{"formula": "CsKAl2Te4", "sg": "C2", "xc": "hybrid DFT (HSE06)", "remark": "doubtful: the cell and its end members may not have kept one structure", "ΔH_mix relative to CsAlTe₂ (C2/c) and KAlTe₂ (C2/c) [meV/atom]": 11.69}